Within binary-encounter-Bethe (BEB) theory on G0W0 levels//ωB97X-D3(BJ), gaseous Ge(SH)4 (name: tetrakis(sulfanyl)germane) (remark: not checked against measurements) is found to have a rate coefficient for ionization by electron impact (Maxwell–Boltzmann distribution, k_BT_e = 2 eV) of 7.4e-16 m³/s, a rate coefficient for ionization by electron impact (Maxwell–Boltzmann distribution, k_BT_e = 3 eV) of 5.8e-15 m³/s, a rate coefficient for ionization by electron impact (Maxwell–Boltzmann distribution, k_BT_e = 5 eV) of 3.5e-14 m³/s and a rate coefficient for ionization by electron impact (Maxwell–Boltzmann distribution, k_BT_e = 10 eV) of 1.6e-13 m³/s.
Within RPBE//rev-vdW-DF2, bond cleavage in HCHO* to yield CH₂* and O* on Mo(110) with an acetylacetonate adlayer of 2.3 ligands nm⁻² (1.75 nm² cell, acac: acetylacetonate) (remark: the layer rearranges into a lower form than its reference; the layer has a lower arrangement that the search missed) is found to have a reverse reaction barrier with respect to separately adsorbed products of 2.36 eV.
Within r2SCAN meta-GGA, an In atom (bonded to 5 O; to 6 O without the defect; 2.10 Å from the defect) at an O vacancy (charge 0; the missing O was bonded to 3 In; nearest metals In at 1.6 Å, In at 1.9 Å, In at 2.1 Å, In at 3.6 Å and In at 3.6 Å) in amorphous In-Zn oxide (In:Zn = 5:1) (remark: such values missed their lab check, which had only other elements; a learned potential made the glass) is found to have a nuclear quadrupole interaction constant C_Q(¹¹⁵In) of -251 MHz and a ηQ of 0.53.
Within ωB97M-V/SMD//B3LYP-D4, the scission of the Si-N bond of Si(NH₂)(OH)₂-NHSiH₃ (a Si3N4 model cluster) by H₂F₃⁻ in aqueous solution (extra explicit waters: 3, etchant: 1 M, mechanism: associative) (remark: this method missed its lab check) is found to have an electronic energy of the reactant complex relative to the isolated reactants of -74.9 kJ mol⁻¹, an electronic energy of the first transition state (Si-F bond formation) relative to the separated reactants of -68.7 kJ mol⁻¹, a ΔE_elec of the first intermediate (adduct) vs. separated reactants of -131.7 kJ mol⁻¹, an Eel(TS2, H transfer) − Eel(separated reactants) of -87.6 kJ mol⁻¹, a ΔE_elec of INT2 (adduct) vs. separated reactants of -129.1 kJ mol⁻¹ and a ΔEel of the Si–N bond-breaking transition state TS3 vs. separated reactants of -92.9 kJ mol⁻¹.
Within r2SCAN+rVV10, a shorted capacitor of polar (Pca21) Hf0.5Zr0.5O2 (111) between Rh(111) electrodes (6 cation planes thick, ordered alloy, fcc Rh strained to fit the film, abrupt single-domain model, polarization counted from cubic fluorite, with 1/2 O removed and 1/2 N added for each outermost cation at its top interface, polarized toward the top interface) (remark: not checked against measurements) is found to have an out-of-plane polarisation at the film centre normalised to the bulk value of 92 %.
Within optB88-vdW//rev-vdW-DF2, the reaction SiH2Cl2* → SiH2Cl* + Cl* on Ni-terminated δ-Ni2Si(100) (axes b < a < c) precovered with 5.7 Cl per nm² (1.05 nm² of surface per periodic cell) (remark: not checked against measurements; the layer rearranges into a higher form than its reference, and a lower one may exist) is found to have a reaction energy with each species adsorbed separately of -0.24 eV.
Al on C's site next to Si on C's site in C (Fd-3m) (in its lowest form at each charge) was studied in HSE06 hybrid DFT (remark: the pair may not be bound), where its V_rel (q = 0) equals 17.6 Å³, its strain derivative of the formation energy in charge state 0 under tensile biaxial strain in the (001) plane equals -909 meV/%, its strain sensitivity of the defect formation energy under [110] uniaxial tensile stress, signed minimum over orientations (q = 0) equals -560 meV/% and its rate of change of the formation energy with uniaxial-stress tensile strain along [110], q = 0, highest value over orientations equals -341 meV/%.
The band of the symmetric C-H stretch of CH2 bonded to C and N (the higher in wavenumber of 2 such; one mode per cell) at the reacting site before the step (O)2Hf(NEtMe)2* + H2O → (O)2Hf(NEtMe)(OH)* + HNEtMe (earlier: Hf(NEtMe)4 binds at O-H and loses NEtMe as HNEtMe, then the grafted group loses NEtMe as HNEtMe to another O-H) on OH-terminated amorphous SiO₂ (4.1 OH nm⁻²) (cell covering 1.5 square nanometres) was studied in DFT (PBEsol) (remark: such values missed their lab check in r2SCAN+rVV10; one small patch, and a learned potential made the glass), where its ω_harm equals 2899 cm-1.